Calculated properties

r²SCAN gives TaTi2SnSe8 [P2/m] (at 2 GPa) (remark: doubtful) a DOS near E_F (about ±0.4 eV) of 0.298 states/eV per atom.

RPBE gives BaHgFeAs2 [F222] (remark: doubtful) a DOS near E_F (about ±0.4 eV) of 0.685 states/eV per atom.